According to r2SCAN+rVV10, NH3 adsorbed on Ir(111)-(2×2)-O with 0.25 ML O in fcc hollows (non-dissociative adsorption, θ = 0.98 nm⁻²) has a shortest N-Ir bond length between adsorbate and surface of 2.13 Å and a maximum adsorption-induced N–H bond length change of 0.005 Å.